crystal  space group  method  elastic constant (C11) [GPa]  elastic constant (C12) [GPa]  elastic constant (C13) [GPa]  elastic constant (C22) [GPa]  elastic constant (C23) [GPa]  elastic constant (C33) [GPa]
Na2Cu(OH)4  #33  r²SCAN  68.2  26.3  20.5  64.1  21.4  101